## Si on In's site with added H near the interface of amorphous Al2O3 on amorphous In3GaZn2O8, 2.3 Å into the amorphous In3GaZn2O8 from interface 1
HSE06 results
remark: one site in one model; includes a wider rearrangement of the stack; not checked against measurements
hydrogen binding energy with respect to interstitial H 5.3 Å into amorphous In₃GaZn₂O₈ (positive = bound), Fermi level at the valence-band maximum of amorphous In₃GaZn₂O₈: -0.44 eV
Eb (positive if bound) vs. interstitial H 5.3 Å into amorphous In₃GaZn₂O₈, EF at mid-gap of amorphous In₃GaZn₂O₈: -0.44 eV
H binding energy relative to interstitial H 5.3 Å into a-In₃GaZn₂O₈, positive if bound, EF at the CBM of a-In₃GaZn₂O₈: -0.44 eV